Simulation summary

Sr2PdScO6 (space group P2_1/c, no. 14)
functional: DFT-r2SCAN
magnetic moment on the palladium atom: 0.30 μ_B

Mn2CrGe (space group Fm-3m, no. 225)
functional: DFT-r2SCAN
magnetic moment on the manganese atom: 3.74 μ_B
magnetic moment on the chromium atom: -3.35 μ_B